LDA predicts that Ag2AuC6Na3 in C2/m, No. 12 has a formation energy of 0.48 eV per atom. r2SCAN+SOC gives BiLaTeY in R3m, No. 160 (remark: doubtful: it includes the strain energy of another functional's geometry) a formation energy of -1.46 eV per atom. PBEsol predicts that Ag3Nb4 in P6/mmm, No. 191 has a formation energy of 0.28 eV per atom. LDA predicts that CoIn8 in P-62m, No. 189 (remark: doubtful: it includes the strain energy of another functional's geometry) has a formation energy of 0.04 eV per atom. SevenNet-0 (machine-learned potential) gives CaO3Pt in P6322, No. 182 a formation energy of -1.50 eV per atom. r²SCAN gives Fe2GeHf in Fm-3m, No. 225 a formation energy of -0.14 eV per atom. LDA gives CoFe2MnNi2Pd2Pt4 in Pm, No. 6 (remark: doubtful: it includes the strain energy of another functional's geometry) a formation energy of -0.01 eV per atom. WC gives Al4As6In4NP in I-42m, No. 121 (remark: doubtful: it includes the strain energy of another functional's geometry) a formation energy of -0.29 eV per atom. MACE-MPA-0 (machine-learned potential) predicts that CsRbPuO2Br4 in Cm has a formation energy of -2.07 eV per atom. rev-vdW-DF2 gives InGeTe3 in P-31m a formation energy of -0.16 eV per atom. r²SCAN gives CoGe2NiSc in I-4m2, No. 119 (remark: doubtful: it includes the strain energy of another functional's geometry) a formation energy of -0.56 eV per atom. HSE06 predicts that Ta4Pt4AlIn3 in P-43m has a formation energy of -0.62 eV per atom.